First-principles data

## Na2PtS2 (Cmc2_1), light: 405, lifetime: 1, gap: G0W0, bands: semilocal
a photovoltaic cell's simulation (drift-diffusion, with G0W0's gap and AMSET on r²SCAN's bands) results
monochromatic cell efficiency η at 405 nm: 10.7 %
open-circuit voltage (V_OC) at a laser wavelength of 405 nm: 1.93 V
short-circuit responsivity under a 405 nm laser: 117 mA/W
FF (laser, λ = 405 nm): 47 %